Calculated properties

compound  case  method  result
third transition state in the aqueous cleavage of the Si-O bond of Si(OH)3-OH by water  6 further explicit waters, in pure water, associative path; at this point: Si-O breaks  B3LYP-D4/C-PCM  Si-O distance (bond to the leaving group) 2.175 Å; magnitude of the imaginary frequency 97 cm-1
aqueous Si(CH3)2-O in the ring Si(CH3)2O(SiH2O)3  before any attack on the bond shown by the dash  B3LYP-D4/C-PCM  Si-O distance (bond to the leaving group) 1.656 Å